Simulation summary

When a substitutional Sb dopant (Sb_Ni) in Ni (site fraction 1/27) is calculated with TM (remark: doubtful: it includes the strain energy of another functional's geometry), the ΔE_sub is -0.41 eV. When the (010) Bi3SeS3 surface in P21/m (7.7 Å thick) is calculated with HSEsol, the conduction band minimum below the vacuum level is 4.00 eV.